Computed values

C5F12⁺(g) → CF3CFCF2CF2CF3⁺(g, rearranged) + F(g), parent molecule: perfluoropentane by ωB97M-V//ωB97X-D3(BJ) (remark: not checked against measurements) => D(0 K) 2.26 eV
an isolated pair of neutral Li and Y atoms, lowest electronic state found, relative to the separate atoms by scalar-relativistic Hartree-Fock (remark: not checked against measurements) => pair potential V(r) at r = 0.8 Å 75.14 eV, pair potential V(r) at r = 0.9 Å 50.96 eV, pair potential V(r) at r = 1 Å 34.70 eV, pair potential V(r) at r = 1.1 Å 23.63 eV, pair potential V(r) at r = 1.2 Å 16.16 eV, pair potential V(r) at r = 1.3 Å 11.16 eV
Si dangling-bond defect (nearest neighbors: two O, one Si) near the Si0.75Ge0.25(110)/SiO2 interface with the Si0.75Ge0.25 epitaxially strained to Si, 1.4 Å into the amorphous SiO2 from interface 1, total charge 0, reaction: Si• + H2 → Si-H + H by RPBE + transition-state theory with a kT/h prefactor (remark: one path at one site in one model; the released atom ends up bonded, not free; the same calculation in HSE06 missed its lab check) => log10(k_f/s⁻¹) with zero-point energy correction at 125 °C 1.1, log10(k_f/s⁻¹) with zero-point energy correction at 400 °C 6.2, log10 of the ZPE-corrected reverse rate constant in s⁻¹ at 125 °C 1.8, log10 of the ZPE-corrected reverse rate constant in s⁻¹ at 400 °C 6.6
freestanding (101)-oriented ZrO2 thin film 8 cation layers thick, cut from the ferroelectric orthorhombic Pca2_1 phase, polar c axis, 1 O replaced by N on the positive surface and 1 by F on the negative surface per 37 Å² cell by r²SCAN+rVV10 (remark: not checked against measurements) => mean bond length of N bound to 4 cations (inside the film) 2.11 Å, mean Bader charge of N bound to 4 cations (inside the film) -1.61 e
vacuum-separated HfO2 (001) slab containing 6 cation layers and constructed from the monoclinic structure (space group P21/c), clean slab with optimized in-plane lattice vectors, areas as cleaved by one-shot HSE06 on r²SCAN+rVV10 orbitals and geometries (remark: this method missed its lab check; the k-mesh can miss a band edge) => bulk-referenced ionization potential (average of the two surfaces) 8.79 eV
quartz (SiO2) in P3221, trigonal, hydrogen-fluorine pair (H_i–F_i), charge 0, C1 symmetry, atom: the defect's F, with 1 Si as neighbours by r2SCAN meta-GGA => Einstein wavenumber ν̃_E in the stiffest direction with the remaining atoms held fixed 705 1/cm, ν̃_E (intermediate-stiffness axis, all other atoms fixed) 288 1/cm, lowest principal Einstein frequency of the atom with the rest of the lattice held fixed 267 1/cm
amorphous InGaZnO4, O atom (bonded to 1 In and 2 Zn; 3.53 Å from the defect) at interstitial H (charge +1; as a hydroxyl; nearest metals Ga at 2.5 Å, Zn at 2.5 Å, Zn at 2.5 Å, Zn at 2.6 Å and Ga at 3.0 Å) by HSE06 on r²SCAN geometries (remark: such values missed their lab check; a learned potential made the glass) => NQCC C_Q for ¹⁷O 3.48 MHz
Ru2Si in Pnma, orthorhombic, self-supporting film (orientation (100), thickness 0.44 nm), 10 atomic layers, Ru termination top and bottom, bulk-truncated d_12(Ru–Si) = 0.18 Å by PBEsol on rescaled r²SCAN geometries (remark: functionals differ widely on its moments) => highest atom-resolved magnetic moment 0.00 Bohr magnetons
fluorine at the [1-10] tilt Σ3 (111) symmetric coincidence-site-lattice grain boundary in BCC W, A = 0.70 nm² per solute by r2SCAN meta-GGA (remark: this method missed its lab check) => impurity segregation energy from substitutional solution in bulk tungsten, energetically most favourable site (negative if bound) -3.06 eV
gas-phase dissociative electron attachment e⁻ + HiPr-fmd → iPr-fmd + H⁻, parent molecule: N,N'-diisopropylformamidine by B2GP-PLYP-D3(BJ)//ωB97X-D3(BJ) (remark: not checked against measurements) => thermodynamic threshold energy at 0 K 3.61 eV
V_OH defect (one H inside an O vacancy) in a-In-Sn-Zn-O with In:Sn:Zn = 3:1:2, site average by HSE06 + transition-state theory with r²SCAN prefactors (remark: a learned potential made the glass; not checked against measurements; in r2SCAN it would probably ionise first at some sites) => log10(k/s⁻¹) of the lowest-barrier metal-to-metal H hop at 100 °C, q = +1 -6.7, log10(k/s⁻¹) of the lowest-barrier metal-to-metal H hop at 250 °C, q = +1 -1.0, log10(k/s⁻¹) of the lowest-barrier metal-to-metal H hop at 400 °C, q = +1 2.2
neutral Ni atom interacting with a neutral Tc atom in vacuum, putative electronic ground state by scalar-relativistic r²SCAN => highest occupied molecular orbital (HOMO) energy at r = 1.3 Å -4.15 eV, highest occupied molecular orbital (HOMO) energy at r = 1.4 Å -4.04 eV, highest occupied molecular orbital (HOMO) energy at r = 1.5 Å -3.72 eV, highest occupied molecular orbital (HOMO) energy at r = 1.6 Å -4.16 eV, highest occupied molecular orbital (HOMO) energy at r = 1.8 Å -4.33 eV, highest occupied molecular orbital (HOMO) energy at r = 2 Å -4.24 eV
gaseous InH3(py), name: trihydrido(pyridine)indium by ωB97X-D3(BJ) => Hirshfeld charge of the indium atom 0.27 e, Hirshfeld charge of each terminal hydrogen attached directly to the central indium -0.18 e, Hirshfeld charge on the pyridine ligand 0.26 e
polar orthorhombic (Pca21) ZrO2 with Sm on 12.5% of the cation sites and compensating vacancies on 3.12% of the O sites, stress-free, one quasi-random Zr28Sm4O62 cell, single domain, axis 1 the long one and 3 along the polarization as counted from fluorite by HSE06 hybrid DFT (remark: not checked against measurements; a more distorted form of the stress-free polar phase is lower) => elastic stiffness C11 311 GPa, elastic stiffness C22 363 GPa, elastic stiffness C33 378 GPa, elastic stiffness C23 133 GPa, elastic stiffness C13 105 GPa, elastic stiffness C12 126 GPa
structural model 2 of GeO2 on (001)-oriented Ge, Ge atom (bonded to 4 O at 1.74 to 1.75 Å; 4.4 Å into the amorphous GeO2 from the interface) in a stack by r²SCAN ΔSCF on HSE06 geometries (remark: atoms' shifts narrowly missed their lab check; one small model of the interface; includes this model's interface dipole) => germanium 2p binding energy minus its average over the interior of the Ge layer 2.13 eV
an adlayer of N(CH3)3 on Ni(111), 0.85 nm² cell by RPBE//rev-vdW-DF2 (remark: not checked against measurements) => coverage-averaged adsorption energy at 1.2/nm², per adsorbate, negative when stable 0.00 eV, coverage-averaged adsorption energy at 2.4/nm², per adsorbate, negative when stable 0.31 eV
fragmentation of gaseous SiF3(NiPr2) into SiF3 and NiPr2⁻ upon electron capture by PBE0-D3(BJ)//ωB97X-D3(BJ) (remark: not checked against measurements) => thermodynamic threshold energy at 0 K 3.67 eV
aqueous equilibrium [SiO(OH)3]⁻ + HF ⇌ [SiF(OH)4]⁻ by ωB97M-V/SMD//B3LYP-D4 with no outer waters (remark: not checked against measurements, and ωB97M-V/SMD's mean absolute error on binding constants is 8.1 log units) => decadic logarithm of K_eq at 25 °C 9.5, standard Gibbs free energy of reaction at 25 °C -54.0 kJ/mol
Si(110) with a SiO2 interlayer beneath HfO2, Si dangling bond (backed by three Si, a centre of the Pb family) near the interface, 0.7 Å into the Si from interface 1, the upper (110) face of Si against SiO2, total charge 0, reaction: Si• + H2 → Si-H + H by r²SCAN + harmonic transition-state theory (remark: one path at one site in one model; a doubtful saddle; no saddle lies above both ends; only H's modes are counted; no tunnelling; the same calculation in HSE06 missed its lab check) => hydrogen-to-deuterium isotope effect on the forward reaction rate at 125 °C 4.3, hydrogen-to-deuterium isotope effect on the forward reaction rate at 400 °C 2.7
In-Ga-O in the amorphous phase (In:Ga at. ratio 1:5), O atom (bonded to 3 Ga; 3.22 Å from the defect) at an O vacancy holding one H (charge -1; as H on metal; the missing O was bonded to 1 In and 3 Ga; nearest metals Ga at 1.5 Å, Ga at 2.1 Å, Ga at 2.1 Å, In at 2.3 Å and In at 3.5 Å) by r2SCAN meta-GGA (remark: such values missed their lab check; a learned potential made the glass; metals trap two of the electrons, and in HSE06 such forms are almost never as stable as charge +1) => NQCC C_Q for ¹⁷O 5.50 MHz, electric-field-gradient (EFG) asymmetry η 0.38
gas-phase dissociation WCl5(NHMe) → WCl4(NHMe) + Cl by r²SCAN-D4//ωB97X-D3(BJ) (remark: not checked against measurements) => bond dissociation energy at 0 K 2.32 eV
Ta(O)(OH)2(NHTa(O)(OH)2) → Ta(O)(OH)2(OP(O)(OH)2) step in water (H3PO4 consumed, Ta(O)(OH)2(NH2) produced), 1 M in pure H2O, no dissociation, no explicit solvent waters by LC-ωPBE-D3(BJ)/SMD//B3LYP-D4 (remark: checked against only a few measurements) => ΔG_rxn at 25 °C -52.7 kJ/mol
wurtzite GaN, barium on the gallium site (BaGa), defects of charge -1 at 1×10²⁰ cm⁻³, no scattering by free electrons or holes, mean over crystal directions by HSE06 (partly with r²SCAN force constants) + T-matrix and Boltzmann transport (remark: the same calculation in r2SCAN missed its lab check on dopants that give free carriers; the defect's scattering is probably a little low; from a small supercell, whose images affect the defect strongly) => k_L (T = 200 K) 111 W m⁻¹ K⁻¹, k_L (T = 400 K) 68.0 W m⁻¹ K⁻¹, k_L (T = 600 K) 51.5 W m⁻¹ K⁻¹
the reaction Ti(CH3CH(CH3)O)2(NH2)* → Ti(CH3CH(CH3)O)(NH2)* + CH3CH(CH3)O* on N/Ti-terminated TiN(100) by RPBE//rev-vdW-DF2 => activation energy from the adsorbed reactant 1.46 eV